DFT results

r2SCAN meta-GGA predicts that Ta6Al7 (R-3m) has a B_0 of 171 GPa. r2SCAN meta-GGA gives YHfPt (Pnma) a density of states at the Fermi energy of 0.69 per eV per atom.